{"compound": "YAg2GeSe4", "space_group": "Cm", "method": "DFT-r2SCAN", "density of states at the Fermi level [per eV per atom]": 0.31}
{"compound": "RhPtGaAl", "space_group": "P4mm", "method": "DFT-r2SCAN", "density of states at the Fermi level [per eV per atom]": 0.38}
{"compound": "Gd5In3", "space_group": "I4/mcm", "method": "DFT-r2SCAN", "density of states at the Fermi level [per eV per atom]": 0.79}
{"compound": "CaAu10Ga2", "space_group": "Fmmm", "method": "DFT-r2SCAN", "density of states at the Fermi level [per eV per atom]": 0.27}
{"compound": "V2Fe2Au", "space_group": "P4/mbm", "method": "DFT-r2SCAN", "density of states at the Fermi level [per eV per atom]": 0.68}
{"compound": "ScRuCuZn", "space_group": "Pmmm", "method": "DFT-r2SCAN", "density of states at the Fermi level [per eV per atom]": 0.20}
{"compound": "RhBiP", "space_group": "P21/c", "method": "DFT-r2SCAN", "density of states at the Fermi level [per eV per atom]": 0.045}
{"compound": "ScWC2", "space_group": "P63/mmc", "method": "DFT-r2SCAN", "density of states at the Fermi level [per eV per atom]": 0.74}
{"compound": "Fe2Ga", "space_group": "P-62m", "method": "DFT-r2SCAN", "density of states at the Fermi level [per eV per atom]": 0.34}
{"compound": "SrZn2AlGe", "space_group": "I4mm", "method": "DFT-r2SCAN", "density of states at the Fermi level [per eV per atom]": 0.23}
{"compound": "Fe2VSe4", "space_group": "C2/m", "method": "DFT-r2SCAN", "density of states at the Fermi level [per eV per atom]": 0.28}
{"compound": "PdPt2Ag6", "space_group": "C2/m", "method": "DFT-r2SCAN", "density of states at the Fermi level [per eV per atom]": 0.33}
{"compound": "ZrTi2Pd3", "space_group": "P4/mmm", "method": "DFT-r2SCAN", "density of states at the Fermi level [per eV per atom]": 0.83}
{"compound": "WC-type zirconium monosulfide", "space_group": "P-6m2", "method": "DFT-r2SCAN", "density of states at the Fermi level [per eV per atom]": 0.071}
{"compound": "BaPtAuAl5", "space_group": "Imm2", "method": "DFT-r2SCAN", "density of states at the Fermi level [per eV per atom]": 0.26}
{"compound": "Ag3Sn", "space_group": "Cmcm", "method": "DFT-r2SCAN", "density of states at the Fermi level [per eV per atom]": 0.25}
{"compound": "Na2Mg2F7", "space_group": "Fd-3m", "method": "DFT-r2SCAN", "density of states at the Fermi level [per eV per atom]": 1.08}
{"compound": "Hf4CoCuAs2", "space_group": "Pm", "method": "DFT-r2SCAN", "density of states at the Fermi level [per eV per atom]": 0.52}
{"compound": "La3Zn4Ga4", "space_group": "Immm", "method": "DFT-r2SCAN", "density of states at the Fermi level [per eV per atom]": 0.52}
{"compound": "LaCoSi2", "space_group": "R-3m", "method": "DFT-r2SCAN", "density of states at the Fermi level [per eV per atom]": 0.42}
{"compound": "Pd4CuAu", "space_group": "P4/mmm", "method": "DFT-r2SCAN", "density of states at the Fermi level [per eV per atom]": 1.06}
{"compound": "SrMg2Pd2", "space_group": "I4/mmm", "method": "DFT-r2SCAN", "density of states at the Fermi level [per eV per atom]": 0.34}
{"compound": "Sc2TaN3", "space_group": "Pnma", "method": "DFT-r2SCAN", "density of states at the Fermi level [per eV per atom]": 0.25}
{"compound": "Ta4NbGeB2", "space_group": "I4/mcm", "method": "DFT-r2SCAN", "density of states at the Fermi level [per eV per atom]": 0.29}